Computed values

[PBEsol] AgCu2Br3 (Cmcm): enthalpy of formation = -0.29 eV atom⁻¹
[LDA] InBN2 (R3m) (remark: doubtful: it includes the strain energy of another functional's geometry): enthalpy of formation = -0.17 eV atom⁻¹
[PBEsol] NbBSn2 (R3m): enthalpy of formation = 0.14 eV atom⁻¹
[PBE] cubic BaTiO3 (remark: doubtful: it includes the strain energy of another functional's geometry): enthalpy of formation = -3.08 eV atom⁻¹; vs experiment: BaTiO3 (P4mm): formation enthalpy -1659.8 kJ/mol (298 K)
[PBE] PdTiGe2 (Pmm2) (remark: doubtful: it includes the strain energy of another functional's geometry): enthalpy of formation = -0.37 eV atom⁻¹
[PET-OMat-S (machine-learned potential)] Cs2PtI6 (Fm-3m): enthalpy of formation = -0.97 eV atom⁻¹
[PBEsol] IrPtCu6 (P-6m2): enthalpy of formation = 0.03 eV atom⁻¹
[PBEsol] InAlNSb (P3m1): enthalpy of formation = 0.01 eV atom⁻¹
[SevenNet-l3i5 (machine-learned potential)] Nb2Se5 (Cmmm): enthalpy of formation = -0.42 eV atom⁻¹
[LDA] RuIr2NbO8 (Cmmm): enthalpy of formation = -1.68 eV atom⁻¹
[PBE+D3(BJ)] 3R-GaSe: enthalpy of formation = -0.56 eV atom⁻¹; vs experiment: GaSe (phase not stated): formation enthalpy -0.835 eV/atom (298 K)
[PET-OMat-S+D3(BJ) (machine-learned potential)] Sc2Sb2S3Te3 (Cm): enthalpy of formation = -0.92 eV atom⁻¹